[DFT-PBEsol] RhAl (space group Pm-3m), randomly placed Mg atoms on Al sites, 6.1 per 100 lattice sites, or 12% of the Al sites: typical distance from Mg to the nearest Mg = 3.38 Å, typical distance from Mg to the nearest Al = 2.96 Å, typical distance from Mg to the nearest Rh = 2.60 Å, typical distance from Al to the nearest Al = 2.98 Å, typical distance from Al to the nearest Rh = 2.54 Å, typical distance from Rh to the nearest Rh = 2.94 Å